| formula | functional | energy difference ΔE with respect to the starting configuration [eV] |
|---|---|---|
| Si: silicon with 3 O added and 1 Si removed, structure ad8424 | PBEsol | -0.69 |